Within DFT-PBEsol, bismuth replacing aluminum in C54 RuAl2 (substitution level 1/16) is found to have a substitution energy of 3.9 eV.
Within PBEsol+DMFT, the point defect Fe$_{\mathrm{Pt}}$ (site 2 of 2) in Pt-Au-Zn compound Pt$_{3}$AuZn$_{4}$ (space group P4/mmm) (substitution level 1/12) is found to have a largest lasting moment of a d shell in the paramagnet of 2.073 μB and a largest instantaneous moment of a d shell of 2.347 μB.
The point defect K$_{\mathrm{Sr}}$ (next to 5 F and 4 O) in Sr$_{2}$MnO$_{3}$F (space group P4/nmm) (with 12.5% potassium) was studied in DFT-r2SCAN (remark: not the ground state), where its density of states within about 0.4 eV of the Fermi level equals 0.155 states/eV per atom, its spin polarisation near the Fermi level equals 99.98 %, its net spin moment of the cell equals 15 μB and its largest spin moment on one atom equals 3.421 μB.
The (110) surface of Ta-W compound Ta$_{3}$W$_{5}$ (space group P4/mmm) (9.0 Å thin film) was studied in DFT-HSE06 (remark: doubtful: it includes the strain energy of another functional's geometry), where its surface energy equals 3.4 J/m².
The (010) surface of CdHg4ZnS6 (space group Cm) (12.2 Å film) was studied in HISS, where its ionization potential equals 6.7 eV.
In$_{6}$AlP$_{6}$As (space group R3m) was studied in DFT-HSE06, where its calculated widest gap near the Fermi level equals 1.234 eV and its calculated gap between filled and empty levels equals 1.234 eV.
Within DFT-r2SCAN, the neutral point defect V$_{\mathrm{Pt}}$ in Mo-Rh-Pt compound Mo$_{2}$RhPt (space group Pmm2) (supercell size: 32 atoms) is found to have a density of states within about 0.4 eV of the Fermi level of 0.701 states/eV per atom.
the Sc-Mn-Cu-Pb compound Sc$_{3}$MnCu$_{2}$Pb$_{3}$ (space group Amm2) was studied in PET-OMat-S (machine-learned potential) (remark: doubtful: the cell and its end members may not have kept one structure), where its energy of mixing from ScCuPb and ScMnPb in the P-62m structure equals 8.152 meV/atom.
Within DFT-r2SCAN, the neutral point defect V$_{\mathrm{Sc}}$ in Sc-Ir-Al compound Sc$_{2}$IrAl (space group P4/mmm) (32-site supercell, all Δμ = 0 relative to the elemental phases) is found to have a defect formation energy of 2.5 eV.
Within r2SCAN+rVV10, the (11$\bar{2}$0) surface of K-Mg-Cd-Sn compound K$_{4}$MgCdSn$_{2}$ (space group P$\bar{6}$m2) (5.2 Å thin film) is found to have an ionization potential of 2.5 eV.
P substituting for Te (site 2 of 2) in Zn5STe4 (space group Cm) (1 in 12) was studied in DFT-HSE06 (remark: doubtful), where its substitution energy equals 1.7 eV.
The neutral point defect V$_{\mathrm{O}}$ (next to 1 Rh and 2 Ta) in rhodium tantalum oxide (RhTaO$_{4}$) (space group P2/c) (48-site supercell, all Δμ = 0 relative to the elemental phases) was studied in DFT-PBEsol, where its defect formation energy equals 4.7 eV.
The (100) surface of Pu2Pd2In (space group P4/mbm) (7.4 Å film) was studied in DFT-PBEsol (remark: not the ground state), where its surface energy equals 1.4 J/m².
Within BLYP+D3, Mg substituting for Ga (next to 3 As and 1 P) in In2Ga2PAs3 (space group Pm) (25% Mg) is found to have a calculated gap between filled and empty levels of 0.000 eV.
Within PBEsol+DMFT, the Sc-Co-Cu compound Sc$_{3}$CoCu$_{2}$ (space group Cmmm) is found to have a largest lasting moment of a d shell in the paramagnet of 0.249 μB and a largest instantaneous moment of a d shell of 1.444 μB.
The point defect Au$_{\mathrm{Pt}}$ in Fe-Pt compound Fe$_{3}$Pt (space group Pm$\bar{3}$n) (substitution level 1/8) was studied in DFT-PBEsol, where its lattice constant a equals 4.662 Å, its mean distance from the doped site to its 12 nearest neighbours equals 2.635 Å and its change in volume per atom equals 0.355 %.
The point defect Au$_{\mathrm{Sn}}$ in strontium tin oxide (Sr$_{2}$SnO$_{4}$) (space group P4$_{2}$/ncm) (substitution level 1/4) was studied in r2SCAN+rVV10, where its calculated gap between filled and empty levels equals 0.084 eV.
The point defect P$_{\mathrm{Te}}$ in WSTe (space group P$\bar{6}$m2) (substitution level 1/8) was studied in PET-OMAD-S+D3(BJ) (machine-learned potential), where its substitution energy equals -0.4 eV.
The point defect Mg$_{\mathrm{Ni}}$ in D019 Ni$_{3}$In (substitution level 1/18) was studied in DFT-r2SCAN (remark: doubtful), where its substitution energy equals 0.0 eV.
Pb substituting for Zr in Ruddlesden-Popper Ba2ZrO4 (space group I4/mmm) (1 in 5) was studied in DFT-PBEsol, where its substitution energy equals 7.7 eV.
Within DFT-r2SCAN, barium hafnium arsenide (BaHfAs$_{2}$) (space group P6$_{3}$/mmc) is found to have a volume of 26 Å³ per atom.
Within DFT-PBEsol, the (11$\bar{2}$0) surface of Ga$_{3}$BN$_{2}$P$_{2}$ (space group P3m1) (8.3 Å thin film) is found to have a surface energy of 0.5 J/m².
Within PET-OMat-S (machine-learned potential), the Co-Pd-Pt-Ni compound Co$_{3}$PdPtNi$_{3}$ (space group Fmmm) is found to have a transverse speed of sound in a polycrystal of 2.862 km/s and an elastic Debye temperature of 413.4 K.
silver cadmium gallium telluride (AgCd$_{2}$GaTe$_{4}$) (space group Pm) was studied in DFT-PBEsol, where its bulk modulus equals 43 GPa.